Calculations on Ti₂VGa [P6̄m2] with r2SCAN yield a volume of 15.7 Å³/atom.
Calculations on NiMoN₂ [P6₃/mmc] with r2SCAN yield a volume of 9.4 Å³/atom.
With r2SCAN, we obtain for Sr₂NiN₂ [I4/mmm] (remark: the magnetic order is undecided) a magnetic moment of 0.00 μB/atom.
Calculations on Fe₂TiGa [I4/mmm] with r2SCAN yield a largest atomic moment of 2.56 μB, a magnetisation of 0.82 T and a size of the spin polarisation at Fermi level of 32 %.